[r2SCAN+rVV10] Te2As2S (R-3m), isolated sheet, 1 layer: electron affinity = 3.9 eV